Simulation summary

a-In–Ga–Zn–O with cation ratio In:Ga:Zn = 3:1:2, Zn atom (bonded to 4 O; 2.29 Å from the defect) at an O vacancy holding one H (charge +1; as H on metal; the missing O was bonded to 1 In and 3 Zn; nearest metals Zn at 2.0 Å, In at 2.1 Å, Zn at 2.4 Å, Zn at 2.5 Å and Zn at 3.4 Å) by DFT-r2SCAN (remark: such values missed their lab check; a learned potential made the glass) -> ⁶⁷Zn quadrupole coupling constant (C_Q) 35.8 MHz, asymmetry parameter η of the electric field gradient tensor 0.67
gaseous MoCl(CO), name: carbonylchloromolybdenum by PBE0-D3(BJ)//ωB97X-D3(BJ) (remark: not checked against measurements) -> first vertical ionization energy 8.52 eV, adiabatic ionisation energy 8.08 eV, adiabatic electron affinity 1.44 eV, anion vertical electron detachment energy (VEDE) 1.76 eV
amorphous InGaZnO4 quenched at 270 K/ps, Zn atom (bonded to 4 O; 3.76 Å from the defect) at an O vacancy (charge 0; the missing O was bonded to 1 In and 2 Ga; nearest metals Ga at 1.4 Å, Ga at 1.5 Å, In at 2.3 Å, In at 3.3 Å and In at 3.7 Å) by DFT-r2SCAN (remark: such values missed their lab check; a learned potential made the glass; includes a lasting rearrangement of the glass) -> ⁶⁷Zn quadrupole coupling constant (C_Q) 23.9 MHz, asymmetry parameter η of the electric field gradient tensor 0.21
short-circuited VN(111)/AlN(0001)/VN(111) capacitor with a wurtzite film and N-terminated electrodes, 8 cation planes thick, rock-salt VN strained to fit the film, abrupt single-domain model, at the interface that the polarization points away from by r2SCAN+rVV10 (remark: not checked against measurements; the electrode is strained by up to 5.6%; an electrode reconstructed) -> areal number density of film Al to electrode V contacts 15.4 per nm², minimum Al(film)–V(electrode) interatomic distance d_min 2.63 Å, average length of interfacial contacts between Al atoms of the film and V atoms of the electrode 3.01 Å
gaseous W(NHSi(NH2)3)Cl4 by ωB97X-D3(BJ) -> dipole moment 8.13 D
gas-phase reaction GeCl4(AsH3) → GeCl4 + AsH3 by PBE0-D3(BJ) (remark: not checked against measurements; a ligand is only loosely held) -> bond-breaking enthalpy at 298 K 4.8 kJ mol⁻¹, entropy of reaction at 298 K and 1 bar 87 J/(mol K)
TaC (space group Fm-3m), dissolved Mn, rich limits set by the pure elements or spontaneous vacancies, ignoring other compounds by DFT-r2SCAN (remark: this method missed its lab check) -> equilibrium E_a for C-vacancy-assisted diffusion from the ground-state site, Ta-rich 5.78 eV, Q (V_C mechanism, equilibrium, C-rich, from the most stable site) 7.67 eV
amorphous In-Ga-Zn oxide (In:Ga:Zn = 2:1:1), In atom (neighbours O at 2.05, 2.14, 2.17, 2.32, 2.42 and 2.42 Å; nearest metal Zn at 3.19 Å; 2.65 Å from the defect) at interstitial H (charge +1; as a hydroxyl; nearest metals In at 2.6 Å, In at 2.7 Å, In at 2.7 Å, Zn at 2.8 Å and Ga at 3.2 Å) by r2SCAN ΔSCF (remark: not checked against measurements; a learned potential made the glass; without the cell's charged background, about 0.2 eV higher per unit of positive charge) -> In 3d core-level shift (CLS) from the mean In binding energy in the pristine film 0.65 eV
hydroxylated (-111) surface of monoclinic ZrO2, bearing 4.5 bridging OH groups per square nanometre, reaction O-H* + Zr(NMe2)4 → O-Zr(NMe2)3* + HNMe2 (first ligand exchange), 1.33 nm² supercell by RPBE//r2SCAN+rVV10 (remark: r2SCAN+rVV10 missed its lab check on barriers; a higher saddle may lie on the way; a lower path may exist) -> energy barrier measured from the adsorbed state 0.40 eV, transition-state energy relative to the separated reactants 1.14 eV, E_a,rev (from adsorbed products) 0.74 eV, ΔE‡_overall, largest rise from any state to a subsequent one, desorption step included 1.14 eV
trilayer with MoSe2 outer layers, a WSe2 middle layer and an AbA BaB AbA arrangement, stacking listed bottom to top, anions in uppercase, layers strained to a common in-plane lattice constant by r2SCAN+rVV10 (remark: not checked against measurements) -> 2D electron density gained by layer 2 from layer 1 beneath it -1.13 ×10¹² cm⁻², 2D electron density gained by layer 3 from layer 2 beneath it 1.13 ×10¹² cm⁻²
O vacancy in a stack of amorphous HfO2 and amorphous SiO2 between TiN(001) electrodes with 1.7 more O per nm², 6.5 Å from the electrode's outer plane at interface 2 (with the amorphous SiO2), in the amorphous SiO2, at a site bonded to 2 Si, 8.6×10¹³ per cm² by DFT-r2SCAN (remark: one site in one model; includes a wider rearrangement of the stack; not checked against measurements) -> formation energy with the electron reservoir at the electrode Fermi level and O2 molecules as the atomic reservoir 5.42 eV, O scavenging energy, site to electrode interstitial (negative if favorable) 6.95 eV, energy cost of moving oxygen from this site into an existing nitrogen vacancy in the electrode (negative when favourable) 0.84 eV, ΔE for O transfer from this site to the nearest interface (negative = exothermic) 2.87 eV
aqueous exchange reaction with reactants H3PO4 + W(O)2(OH)(OW(O)2(OH)) and products W(O)2(OH)(OP(O)(OH)2) + W(O)2(OH)2, undissociated species, c = 1 mol/L, pure H2O as implicit solvent only by PBE0-D3(BJ)/SMD//B3LYP-D4 (remark: checked against only a few measurements) -> reaction free energy at 25 °C 14.7 kJ mol⁻¹
gas-phase reaction Hf(CH3O)(MeCp)2(CH3) + SiH3OH → Hf(OSiH3)(CH3O)(MeCp)(CH3) + MeCpH, second reactant: a molecular model of a lone silanol, in its smallest model; surface modeled: silica; MeCpH: 1-methylcyclopentadiene by r2SCAN-D4//ωB97X-D3(BJ) (remark: not checked against measurements) -> reaction enthalpy ΔH_r (298 K) -29.4 kJ mol⁻¹
vacant O site in amorphous In–Ga oxide (In:Ga = 2:1), simulation cell of 180 atoms, sample ID 8 by DFT-r2SCAN (remark: a learned potential made the glass; not checked against measurements; the RPA puts such levels lower in energy; the neutral vacancy may ionise in a larger cell) -> CTL (+2/0) depth from the CBM, most stable site at each charge -0.62 eV
4H-SiC (space group P63mc), O on C's site, on the quasi-cubic site of C, net spin 1 μB at charge +1 and 0 μB at charge 0, in a metastable form at charge +1 by HISS (remark: such barriers missed their lab check, and real ones can be far lower) -> E_b,p (classical, CC diagram, q = 0 before capture) 0.26 eV
O vacancy near the amorphous Al2O3/amorphous In3GaZn2O8 interface, layer: amorphous In3GaZn2O8, distance from interface 2: 2.8 Å, bonded atoms: 1 Ga + 1 In + 1 Zn by DFT-HSE06 (remark: one site in one model; one charge is only metastable; the glass itself may hold the carrier; includes a wider rearrangement of the stack; not converged with the cell's size; a lower structure may be missing; this method missed its lab check) -> thermodynamic charge-state transition energy (+2/0) measured from the valence band top of amorphous Al2O3 3.11 eV, separation between the amorphous Al2O3 conduction-band edge and the +2/0 trap level, E_C − E_t 2.33 eV
w-Al0.67Sc0.33N:Gd with Gd at 16.7% of cation sites, stress-free, one Al24Sc16Gd8N48 SQS, homogeneous ferroelectric reversal along the path through the layered-hexagonal nonpolar reference by HSE06 on r2SCAN+rVV10 geometries (remark: not checked against measurements) -> polarization reversal barrier 110.0 meV per formula unit
gaseous InHMe2, name: hydridodimethylindium by r2SCAN-D4//ωB97X-D3(BJ) (remark: not checked against measurements) -> first vertical ionization energy 9.01 eV, adiabatic ionisation energy 8.12 eV, adiabatic electron affinity 0.42 eV, anion vertical electron detachment energy (VEDE) 1.06 eV
gaseous MoOClBr, name: bromochlorooxomolybdenum by B2GP-PLYP-D3(BJ)//ωB97X-D3(BJ) (remark: not checked against measurements) -> first vertical ionization energy 9.11 eV, adiabatic ionisation energy 8.86 eV, EA_vert 1.98 eV, adiabatic electron affinity 2.10 eV, anion vertical electron detachment energy (VEDE) 2.14 eV
the gas-phase reaction VO(NMe2)3 → VO(NMe2)2 + NMe2 by a collision-limit estimate on ωB97M(2)//PBE0-D3(BJ) (remark: not checked against measurements) -> log10 of an upper bound on the high-pressure rate constant in s⁻¹ at 200 °C -13.9, log10 of an upper bound on the high-pressure rate constant in s⁻¹ at 300 °C -8.0, log10 of an upper bound on the high-pressure rate constant in s⁻¹ at 400 °C -3.8
H_i near the interface of Si0.5Ge0.5 pseudomorphically grown on Si(001), 4.2 Å into the Si0.5Ge0.5 from interface 1, 2 Si neighbours at charge +1, 1 Si at charge -1 by DFT-r2SCAN (remark: one site in one model; a metastable level in HSE06; the same calculation in HSE06 missed its lab check) -> trap energy E_T − E_V for the +1/0 transition, with respect to the Si0.5Ge0.5 valence band 0.18 eV
Ir(PF3)3* → Ir(PF3)2* + PF3* on Al/Ir-terminated IrAl(110) by rev-vdW-DF2 (remark: this method missed its lab check; a lower path, on which other bonds change too, may exist) -> E_a from the adsorbed reactant 0.75 eV
reaction V(OH)2(g) + e⁻ → V(OH)⁺(g) + OH⁻(g) + e⁻ by CCSD(T)//ωB97X-D3(BJ) (remark: not checked against measurements) -> E_th (thermochemical, 0 K) 10.42 eV
reaction Mo((CH3)3CN)(N(CH3)2)2* → Mo((CH3)3CN)(N(CH3)2)* + N(CH3)2* on Si-terminated Mo3Si(110) by r2SCAN+rVV10//rev-vdW-DF2 (remark: this method puts whole depositions too far uphill) -> ΔE of reaction with adsorbates at infinite separation -0.59 eV